Calculated properties

r²SCAN+U fit to orders predicts that rhombohedral SnMn<sub>2</sub>MgO<sub>6</sub> (R3, #146) (transition: Curie) has a mean-field T<sub>C</sub> from exchange constants fitted to the energies of magnetic configurations of 244 K, a Weiss temperature θ from a fit to spin-configuration energies of 215 K, a magnon bandwidth from energy mapping of 67 meV and a magnon stiffness by total-energy mapping analysis of 74 meV Å².

r²SCAN+U fit to orders predicts that calcite-type vanadium borate (transition: Curie) has a mean-field T<sub>C</sub> from exchange constants fitted to the energies of magnetic configurations of 79 K, a Weiss temperature θ from a fit to spin-configuration energies of 79 K, a magnon bandwidth from energy mapping of 43 meV and a magnon stiffness by total-energy mapping analysis of 43 meV Å².

r²SCAN+U fit to orders gives cubic In<sub>2</sub>Mn<sub>2</sub>O<sub>7</sub> (Fd-3m, #227) (transition: Curie) a mean-field T<sub>C</sub> from exchange constants fitted to the energies of magnetic configurations of 191 K, a magnon bandwidth from energy mapping of 44 meV and a magnon stiffness by total-energy mapping analysis of 72 meV Å².